Computed values

At the PET-MAD-S 1.6 (machine-learned potential) level, Pb₄Bi₂IBr (P2/m, monoclinic) shows an excess enthalpy over a mechanical mixture of R3̄m Pb₂BiI and R3̄m Pb₂BiBr of 4.925 meV/atom.